compound  case  method  remark  result
reaction SiC* → C* + Si* on Al-terminated θ-CuAl2(001)  -  rev-vdW-DF2  this method missed its lab check; the saddle has no imaginary mode on a rigid slab  activation energy from the adsorbed reactant 0.54 eV
CH3CH(CH3)NH* → CH3CH(CH3)N* + H* on Al/Ni-terminated NiAl(110)  -  optB88-vdW//rev-vdW-DF2  the same calculation in rev-vdW-DF2 missed its lab check  activation energy from the adsorbed reactant 0.91 eV
reaction chain-C6* → 2 CCC* on Al/Co-terminated CoAl(110)  chain-C6: a chain of bare carbon atoms  r2SCAN+rVV10//rev-vdW-DF2  the same calculation in rev-vdW-DF2 missed its lab check; the energy of spin polarization is rev-vdW-DF2's; the slab's lower magnetic state isn't used  activation energy from the adsorbed reactant 1.57 eV
the reaction CH2NH2* → CH2* + NH2* on Al-terminated Al3Ta(110)  -  rev-vdW-DF2  this method missed its lab check  activation energy from the adsorbed reactant 1.55 eV
splitting of SiH2OC(CH3)(CHC(CH3)(O))* on Mo(111) into co-product adsorbates acetylacetonate (acac*) and SiH2*  acac: acetylacetonate  optB88-vdW//rev-vdW-DF2  the same calculation in rev-vdW-DF2 missed its lab check; the barrier may be too low, as DFT didn't follow the whole path  activation energy from the adsorbed reactant 0.44 eV
Al(N(CH3)2)(acac)* → Al(N(CH3)2)* + acac* on Al/Ir-terminated IrAl(110)  acac: acetylacetonate  RPBE//rev-vdW-DF2  the saddle has no imaginary mode on a rigid slab; the surface itself rearranges; a much lower path may exist; DFT didn't follow the whole path  activation energy from the adsorbed reactant 2.20 eV
reaction MoH2(Cp)* → MoH(Cp)* + H* on Si-terminated hexagonal MoSi2(10-11)  -  r2SCAN+rVV10//rev-vdW-DF2  the same calculation in rev-vdW-DF2 missed its lab check  activation energy from the adsorbed reactant 0.29 eV
the reaction Ti(CH3NCH2)(N(CH3)2)3* → Ti(N(CH3)2)3* + CH3NCH2* on Si-terminated C49-TiSi2(021) (axes a < c < b)  -  optB88-vdW//rev-vdW-DF2  the same calculation in rev-vdW-DF2 missed its lab check; the saddle has no imaginary mode on a rigid slab; the barrier may be too low, as DFT didn't follow the whole path  activation energy from the adsorbed reactant 1.24 eV
conversion of the ring species cyclo[CCCHCHCHCH]* to cyclo[CCCCHCHCH]* with release of H* onto Ir(111)  -  RPBE//rev-vdW-DF2  -  activation energy from the adsorbed reactant 1.30 eV
CH3CH2CHC* → CH3CHCHC* + H* step on ruthenium/silicon-terminated CsCl-type RuSi(110)  -  rev-vdW-DF2  this method missed its lab check  activation energy from the adsorbed reactant 1.30 eV
the reaction RhCl* → Rh* + Cl* on Rh(211) precovered with 7.5 O per nm²  1.07 nm² cell  RPBE//rev-vdW-DF2  the layer rearranges into a higher form than its reference, and a lower one may exist; the barrier may be far too high, as the path may not begin at the reactant's lowest pose; the surface itself rearranges  activation energy from the adsorbed reactant 0.68 eV
decomposition of adsorbed SiHCH2CHCH2 to adsorbed CH2CHCH2 and adsorbed SiH on Co/Si-terminated CoSi(100)  -  r2SCAN+rVV10//rev-vdW-DF2  the same calculation in rev-vdW-DF2 missed its lab check; the slab's lower magnetic state isn't used  activation energy from the adsorbed reactant 1.00 eV
surface reaction SiCl2N(CH3)2* → SiClN(CH3)2* + Cl* on the Si-terminated MnP-type RhSi(011) surface (axes b < a < c)  -  RPBE//rev-vdW-DF2  -  activation energy from the adsorbed reactant 0.26 eV
elementary step CH3C(CH2)OH* + * → CH3C(CH)OH* + H* on Cu(111)  -  rev-vdW-DF2  this method missed its lab check  activation energy from the adsorbed reactant 1.29 eV; E_TS − E(gas-phase reactant) 0.68 eV
reaction ZrI4* → ZrI3* + I* on Si-terminated ZrSi2(021) (axes c < a < b)  -  RPBE//rev-vdW-DF2  -  activation energy from the adsorbed reactant 0.35 eV; E_TS − E(gas-phase reactant) -0.26 eV
dissociation of adsorbed SiH3N(CH3)2 into adsorbed N(CH3)2 and SiH3 on the Si-terminated NbSi2(10-12) surface  -  optB88-vdW//rev-vdW-DF2  the same calculation in rev-vdW-DF2 missed its lab check; the saddle has no imaginary mode on a rigid slab; it probably has a faster way to split  activation energy from the adsorbed reactant 0.31 eV; E_TS − E(gas-phase reactant) -1.21 eV
loss of one I atom from adsorbed SiCl2I to the surface, forming SiCl2* and I*, on Si-terminated NiSi2(111)  -  RPBE//rev-vdW-DF2  -  activation energy from the adsorbed reactant 0.84 eV
the reaction Ru(PhEt)(chd)* → Ru(cyclo[C(CHCH3)CHCHCHCHCH])(chd)* + H* on Ru(0001) precovered with 10.1 H per nm²  1.59 nm² cell, PhEt: ethylbenzene, chd: 1,3-cyclohexadiene  RPBE//rev-vdW-DF2  the search may have missed a lower arrangement of the layer; the reactant is unbound in this method, so this means little  activation energy from the adsorbed reactant 0.52 eV
dissociation of MoO(NH)Cl3* into MoOCl3* and NH* on Mo/N-terminated β-Mo2N(001)  -  rev-vdW-DF2  this method missed its lab check  activation energy from the adsorbed reactant 1.08 eV
splitting of surface-bound SiH3Cl into surface-bound SiH3 and one chlorine adatom on the nickel/silicon-terminated (010) face of NiSi (b the shortest axis, c the longest)  -  r2SCAN+rVV10//rev-vdW-DF2  the same calculation in rev-vdW-DF2 missed its lab check  activation energy from the adsorbed reactant 0.19 eV; E_TS − E(gas-phase reactant) -0.95 eV
the reaction Ti(N(CH3)2)3(NH3)(Cp)* → Ti(N(CH3)2)2(NH3)(Cp)* + N(CH3)2* on N/Ti-terminated TiN(100)  -  r2SCAN+rVV10//rev-vdW-DF2  the same calculation in rev-vdW-DF2 missed its lab check; only an estimate, as no saddle converged  activation energy from the adsorbed reactant 1.34 eV
Ta((CH3)3CN)(NH3)* dissociation to Ta(NH3)* + (CH3)3CN* on ε-TaN(10-11) (N-terminated)  -  RPBE//rev-vdW-DF2  the saddle has no imaginary mode on a rigid slab  activation energy from the adsorbed reactant 1.11 eV
the reaction SiHF2* → SiF2* + H* on Si-terminated IrSi(011) (axes b < a < c)  -  optB88-vdW//rev-vdW-DF2  the same calculation in rev-vdW-DF2 missed its lab check; the barrier may be far too high, as the path may not begin at the reactant's lowest pose  activation energy from the adsorbed reactant 0.43 eV
CH3C(O)CHC(CH2)O* → CH3CCHC(CH2)O* + O* on the Sc/Si-terminated ScSi(010) surface (lattice constants c < a < b)  -  RPBE//rev-vdW-DF2  the program warned about an electronic state; the surface itself rearranges  activation energy from the adsorbed reactant 1.66 eV